{"formula": "substrate-free HfO2 film 5 cation layers thick, cut parallel to the (111) plane of the non-polar Pbcn crystal", "case": "indices for (a, b, c) = (4.9, 5.7, 5.2) Å, 2 H2O(ads) per 48 Å² on each side", "xc": "LDA on r2SCAN+rVV10 geometries", "remark": "not checked against measurements", "energy relative to the bulk monoclinic (P21/c) phase and free H2O at 0 K [meV per cation]": 208.5, "energy of the crystal that it was cut from relative to the bulk monoclinic (P21/c) phase [meV per cation]": 184.9}
{"formula": "vacuum-separated ZrO2 (-111) slab containing 5 cation layers and constructed from the monoclinic structure (space group P21/c)", "case": "H2O coverage of 5 per 44 Å² on each side", "xc": "one-shot HSE06 on r2SCAN+rVV10 orbitals and geometries", "remark": "not checked against measurements", "energy relative to the bulk monoclinic (P21/c) phase and free H2O at 0 K [meV per cation]": -146.7}
{"formula": "vacuum-separated Hf0.5Zr0.5O2 (001) slab containing 6 cation layers and constructed from the monoclinic structure (space group P21/c)", "case": "Hf planes alternating with Zr planes, H2O coverage: 2 per 27 Å² cell on each face", "xc": "r2SCAN+rVV10", "remark": "not checked against measurements", "energy relative to the bulk monoclinic (P21/c) phase and free H2O at 0 K [meV per cation]": -12.2, "energy of the crystal that it was cut from relative to the bulk monoclinic (P21/c) phase [meV per cation]": 0.4}